Simulation summary

1. W₂N (R3̄m): DFT-LDA theoretical electronic band gap 0.0 eV
2. GeSe₂, two-dimensional structure: GGA-PBE vacuum work function 5.5 eV
3. HfZr (P-6m2), 3 + 3 superlattice: GGA-PBE average volume per atom 23 Å^3/atom
4. PbHgTe₂, two-dimensional structure, two layers, parallel, Te over a hollow: rev-vdW-DF2 (remark: doubtful) electron affinity 5.0 eV